Calculated properties

According to r2SCAN, cubic dimagnesium iron hexahydride (Fm-3m, No. 225) has a Mg-projected mean phonon frequency of 231 1/cm, a Fe-projected mean phonon frequency of 288 1/cm and a H-projected mean phonon frequency of 1147 1/cm.
According to r2SCAN+rVV10, vacancy-ordered double perovskite Cs2PtCl6 (Fm-3m) has a Cs-projected mean phonon frequency of 62 1/cm, a Pt-projected mean phonon frequency of 150 1/cm and a Cl-projected mean phonon frequency of 189 1/cm.
According to r2SCAN+U, Cu2CoO3 (Pmmn) has a Cu-projected mean phonon frequency of 211 1/cm, a Co-projected mean phonon frequency of 192 1/cm and an O-projected mean phonon frequency of 407 1/cm.
At the r2SCAN level, ThCr2Si2-type LaCo<sub>2</sub>Si<sub>2</sub> (I4/mmm, No. 139) shows a La-projected mean phonon frequency of 115 1/cm, a Co-projected mean phonon frequency of 207 1/cm and a Si-projected mean phonon frequency of 306 1/cm.
At the r2SCAN level, itsiite (Ba<sub>2</sub>CaSi<sub>4</sub>B<sub>2</sub>O<sub>14</sub>) shows a Ba-projected mean phonon frequency of 95 1/cm, a Ca-projected mean phonon frequency of 231 1/cm, a Si-projected mean phonon frequency of 602 1/cm, a B-projected mean phonon frequency of 834 1/cm and an O-projected mean phonon frequency of 523 1/cm.
At the r2SCAN+rVV10 level, CuSe6F2 (P-1) shows a mean vibrational frequency of 164 1/cm, a Θ<sub>D</sub> from the first moment of the phonon DOS of 315 K, a widest gap in the phonon density of states of 171 1/cm, a zero-point energy correction of 30.5 meV atom⁻¹ and a c<sub>V</sub>(298 K) of 0.363 J g⁻¹ K⁻¹.
At the r2SCAN level, gittinsite (CaZrSi<sub>2</sub>O<sub>7</sub>) shows a Ca-projected mean phonon frequency of 215 1/cm, a Zr-projected mean phonon frequency of 233 1/cm, a Si-projected mean phonon frequency of 589 1/cm and an O-projected mean phonon frequency of 492 1/cm.
At the r2SCAN level, Ca11(CN2)2N6 (P42/mnm) shows a Ca-projected mean phonon frequency of 212 1/cm, a C-projected mean phonon frequency of 838 1/cm and a N-projected mean phonon frequency of 429 1/cm.
According to r2SCAN+rVV10, trigonal GeSb<sub>4</sub>Te<sub>6</sub>S (P-3m1, No. 164) has a Ge-projected mean phonon frequency of 95 1/cm, a Sb-projected mean phonon frequency of 91 1/cm, a Te-projected mean phonon frequency of 93 1/cm and a S-projected mean phonon frequency of 148 1/cm.
At the r2SCAN level, half-Heusler LiZnAs (F-43m) shows a Li-projected mean phonon frequency of 330 1/cm, a Zn-projected mean phonon frequency of 132 1/cm and an As-projected mean phonon frequency of 162 1/cm.
According to r2SCAN+rVV10, Ge2SiAs3 (C2/m) has a Ge-projected mean phonon frequency of 193 1/cm, a Si-projected mean phonon frequency of 337 1/cm and an As-projected mean phonon frequency of 168 1/cm.
At the r2SCAN level, orthorhombic gallium antimonate (Cmmm, No. 65) shows a Ga-projected mean phonon frequency of 229 1/cm, a Sb-projected mean phonon frequency of 246 1/cm and an O-projected mean phonon frequency of 492 1/cm.
At the r2SCAN level, tetragonal SrMg<sub>2</sub>V<sub>2</sub>O<sub>8</sub> (I4<sub>1</sub>cd, No. 110) shows a Sr-projected mean phonon frequency of 103 1/cm, a Mg-projected mean phonon frequency of 321 1/cm, a V-projected mean phonon frequency of 426 1/cm and an O-projected mean phonon frequency of 445 1/cm.
According to r2SCAN, orthorhombic MgScInS<sub>4</sub> (Imma, No. 74) has a Mg-projected mean phonon frequency of 227 1/cm, a Sc-projected mean phonon frequency of 207 1/cm, an In-projected mean phonon frequency of 126 1/cm and a S-projected mean phonon frequency of 239 1/cm.
According to r2SCAN, monoclinic SnSiF<sub>6</sub> (C2/c, No. 15) has a Sn-projected mean phonon frequency of 96 1/cm, a Si-projected mean phonon frequency of 552 1/cm and a F-projected mean phonon frequency of 340 1/cm.
According to r2SCAN, tetragonal Cu<sub>2</sub>HgSnS<sub>4</sub> (I-42m, No. 121) has a Cu-projected mean phonon frequency of 109 1/cm, a Hg-projected mean phonon frequency of 57 1/cm, a Sn-projected mean phonon frequency of 139 1/cm and a S-projected mean phonon frequency of 253 1/cm.